Benchmark for URhGa (P-62m)

Band gap. Calculations give 0.00 eV with N12, 0.00 eV with LDA+SOC, 0.00 eV with GGA-PBEsol, 0.00 eV with r²SCAN and 0.00 eV with LDA. In the lab it is 0 eV (ZrNiAl type, a metal, no gap).